Calculated properties

DFT (r2SCAN) gives Te at the P position in LiSrP (No. 129) (1 in 16) a unit-cell parameter a of 4.393 Å, a cell parameter along the c axis of 6.846 Å, an avg. dopant–NN distance (4 neighbors) of 2.834 Å and a per-atom volume change ΔV/V<sub>0</sub> of 1.210 %. DFT-PBEsol gives a (11-20) slab of BiCl6Li2Rb (R-3) (film thickness 9.9 Å) a CBM depth below vacuum of 3.71 eV. DFT (r2SCAN) gives a neutral missing Cd atom (site 1 of 6) in Cd<sub>6</sub>STe<sub>5</sub> (No. 156) (36-atom cell) (remark: doubtful: the moment doesn't fit the electron count, so bands are partly filled on this k-mesh) a total magnetic moment per cell of 0.651 μB and a maximum local spin moment of 0.086 μB. DFT (r2SCAN) gives the (11-20) face of CaCu<sub>3</sub> (No. 166) (6.2 Å film) a work function φ of 3.92 eV.